Computed values

* amorphous InGaZnO₄ with a low mass density of 4.75 g cm⁻³, In atom (neighbours O at 2.09, 2.16, 2.18, 2.22, 2.24 and 2.35 Å; nearest metal Zn at 3.05 Å; 4.38 Å from the defect) at an O vacancy (charge +1; the missing O was bonded to 3 In; nearest metals In at 2.0 Å, In at 2.3 Å, In at 2.4 Å, Ga at 3.3 Å and Ga at 3.7 Å): r2SCAN (remark: a learned potential made the glass; this form is never the stable one in HSE06) spin-up minus spin-down s-electron count in the atomic PAW sphere 0.001 electrons, spin-up minus spin-down p occupancy of the atom's PAW sphere -0.001 electrons, net spin of d character in the atom's projector augmented-wave sphere 0.000 electrons
* amorphous In-Ga-Zn oxide (In:Ga:Zn = 3:2:1), H atom (neighbours In at 2.02 Å (which has 5 O), In at 2.16 Å (5 O), In at 2.32 Å (4 O); nearest O at 2.53 and 2.81 Å) at an O vacancy holding one H (charge 0; as H on metal; the missing O was bonded to 3 In; nearest metals In at 2.0 Å, In at 2.3 Å, In at 2.5 Å, In at 3.0 Å and In at 3.5 Å): LAK on r²SCAN geometries (remark: a learned potential made the glass; it may ionize in a larger cell; this form is never the stable one in HSE06) spin-up minus spin-down s-electron count in the atomic PAW sphere 0.023 electrons
* amorphous oxide with a metal composition of In:Ga:Zn = 1:1:2, Zn atom (neighbours O at 2.03, 2.06, 2.08, 2.14 and 2.48 Å; nearest metal Zn at 2.93 Å; 2.38 Å from the defect) at interstitial H (charge 0; as H on metal; nearest metals Zn at 1.8 Å, Zn at 2.4 Å, Zn at 2.4 Å, Zn at 2.7 Å and Zn at 3.1 Å): LAK on r²SCAN geometries (remark: a learned potential made the glass; this form is never the stable one in HSE06) spin-up minus spin-down s-electron count in the atomic PAW sphere -0.003 electrons, spin-up minus spin-down p occupancy of the atom's PAW sphere -0.002 electrons, net spin of d character in the atom's projector augmented-wave sphere 0.005 electrons
* amorphous In-Ga-Zn oxide (In:Ga:Zn = 1:3:2), In atom (neighbours O at 2.10, 2.14, 2.14, 2.23, 2.24 and 2.45 Å; nearest metal Ga at 3.09 Å; 2.8 Å from the defect) at interstitial H (charge 0; as H on metal; nearest metals Zn at 1.7 Å, Zn at 1.9 Å, Zn at 2.7 Å, In at 2.8 Å and Zn at 2.8 Å): HSE06 on r²SCAN geometries (remark: a learned potential made the glass; this form is never the stable one in HSE06) spin-up minus spin-down s-electron count in the atomic PAW sphere -0.001 electrons, spin-up minus spin-down p occupancy of the atom's PAW sphere -0.002 electrons, net spin of d character in the atom's projector augmented-wave sphere 0.000 electrons
* amorphous Ga-Zn oxide (Ga:Zn = 2:1), Zn atom (neighbours O at 1.92, 1.96, 1.97 and 1.98 Å; nearest metal Ga at 2.87 Å; 4.61 Å from the defect) at an O vacancy (charge +1; the missing O was bonded to 3 Ga; nearest metals Ga at 1.6 Å, Ga at 1.9 Å, Ga at 2.1 Å, Zn at 3.2 Å and Ga at 3.2 Å): r2SCAN (remark: a learned potential made the glass; this form is never the stable one in HSE06) spin-up minus spin-down s-electron count in the atomic PAW sphere 0.002 electrons, spin-up minus spin-down p occupancy of the atom's PAW sphere 0.004 electrons, net spin of d character in the atom's projector augmented-wave sphere 0.005 electrons
* amorphous oxide with a metal composition of In:Ga:Zn = 5:1:6, In atom (neighbours O at 2.13, 2.15, 2.15, 2.22, 2.24 and 2.26 Å; nearest metal Zn at 2.97 Å; 4.42 Å from the defect) at interstitial H (charge 0; as H on metal; nearest metals Zn at 1.7 Å, In at 2.3 Å, In at 2.5 Å, In at 3.1 Å and Zn at 3.2 Å): LAK on r²SCAN geometries (remark: a learned potential made the glass; the structure isn't a minimum in HSE06; this form is never the stable one in HSE06) spin-up minus spin-down s-electron count in the atomic PAW sphere -0.001 electrons, spin-up minus spin-down p occupancy of the atom's PAW sphere 0.000 electrons, net spin of d character in the atom's projector augmented-wave sphere 0.001 electrons
* amorphous In-Ga mixed oxide with a molar In-to-Ga ratio of 1:2, O atom (neighbours Ga at 1.94 Å (which has 5 O), Ga at 2.10 Å (6 O), In at 2.25 Å (5 O), In at 2.28 Å (3 O); 2.38 Å from the defect) at an O vacancy holding one H (charge 0; as H on metal; the missing O was bonded to 2 In and 1 Ga; nearest metals Ga at 1.8 Å, In at 2.2 Å, In at 2.3 Å, Ga at 3.0 Å and Ga at 3.4 Å): HSE06 on r²SCAN geometries (remark: a learned potential made the glass; this form is never the stable one in HSE06) spin-up minus spin-down s-electron count in the atomic PAW sphere 0.003 electrons, spin-up minus spin-down p occupancy of the atom's PAW sphere 0.043 electrons
* amorphous In-Zn mixed oxide with a molar In-to-Zn ratio of 1:3, O atom (neighbours Zn at 1.94 Å (which has 4 O), Zn at 1.98 Å (4 O), Zn at 2.08 Å (4 O), In at 2.13 Å (3 O); 4.25 Å from the defect) at an O vacancy holding one H (charge 0; as H on metal; the missing O was bonded to 2 In and 2 Zn; nearest metals Zn at 2.0 Å, In at 2.1 Å, In at 2.4 Å, Zn at 3.0 Å and Zn at 3.1 Å): r2SCAN (remark: a learned potential made the glass; this form is never the stable one in HSE06) spin-up minus spin-down s-electron count in the atomic PAW sphere 0.004 electrons, spin-up minus spin-down p occupancy of the atom's PAW sphere 0.062 electrons
* amorphous oxide with a metal composition of In:Ga:Zn = 2:1:1, Zn atom (neighbours O at 1.93, 1.95, 2.01 and 2.17 Å; nearest metal In at 2.97 Å; 2.18 Å from the defect) at an O vacancy (charge +1; the missing O was bonded to 3 In and 1 Zn; nearest metals In at 2.1 Å, Zn at 2.2 Å, In at 2.3 Å, In at 2.5 Å and Ga at 3.3 Å): LAK on r²SCAN geometries (remark: a learned potential made the glass; it may ionize in a larger cell; this form is never the stable one in HSE06) spin-up minus spin-down s-electron count in the atomic PAW sphere 0.007 electrons, spin-up minus spin-down p occupancy of the atom's PAW sphere 0.003 electrons, net spin of d character in the atom's projector augmented-wave sphere 0.004 electrons
* amorphous oxide with a metal composition of In:Ga:Zn = 1:2:1, O atom (neighbours Zn at 2.10 Å (which has 4 O), In at 2.13 Å (6 O), In at 2.17 Å (4 O), In at 2.18 Å (6 O); 3.39 Å from the defect) at an O vacancy (charge +1; the missing O was bonded to 1 In and 2 Zn; nearest metals Zn at 1.8 Å, In at 1.8 Å, Zn at 1.9 Å, Ga at 3.5 Å and Ga at 3.7 Å): HSE06 on r²SCAN geometries (remark: a learned potential made the glass; this form is never the stable one in HSE06) spin-up minus spin-down s-electron count in the atomic PAW sphere 0.008 electrons, spin-up minus spin-down p occupancy of the atom's PAW sphere 0.055 electrons
* amorphous In-Zn mixed oxide with a molar In-to-Zn ratio of 1:2, In atom (neighbours O at 2.06, 2.07, 2.08 and 2.09 Å; H at 1.96 Å; nearest metal Zn at 2.85 Å; 1.96 Å from the defect) at interstitial H (charge 0; as H on metal; nearest metals Zn at 1.7 Å, In at 2.0 Å, Zn at 2.3 Å, In at 2.8 Å and In at 2.9 Å): r2SCAN (remark: a learned potential made the glass; the structure isn't a minimum in HSE06; this form is never the stable one in HSE06) spin-up minus spin-down s-electron count in the atomic PAW sphere -0.007 electrons, spin-up minus spin-down p occupancy of the atom's PAW sphere 0.002 electrons, net spin of d character in the atom's projector augmented-wave sphere 0.020 electrons
* amorphous Ga-Zn mixed oxide with a molar Ga-to-Zn ratio of 1:1, O atom (neighbours Ga at 1.84 Å (which has 4 O), Ga at 1.87 Å (3 O), Zn at 1.96 Å (3 O); 3.02 Å from the defect) at an O vacancy holding two H (charge +1; as H2; the missing O was bonded to 2 Ga and 2 Zn; nearest metals Ga at 1.9 Å, Zn at 2.4 Å, Zn at 3.0 Å, Zn at 3.0 Å and Ga at 3.1 Å): r2SCAN (remark: a learned potential made the glass; this form is never the stable one in HSE06) spin-up minus spin-down s-electron count in the atomic PAW sphere 0.017 electrons, spin-up minus spin-down p occupancy of the atom's PAW sphere 0.051 electrons